Simulation summary

[B3LYP-D4/C-PCM with no outer waters] aqueous-phase [Cr(C2O4)(H2O)4]+, octahedral, quartet, ligand bound by 2 carboxyl O; ligand, in any protonation state: oxalate: shortest bond length from Cr to the ligand's carboxyl O = 1.930 Å, longest bond length from Cr to the ligand's carboxyl O = 1.935 Å, shortest bond length from Cr to water = 2.019 Å, longest bond length from Cr to water = 2.037 Å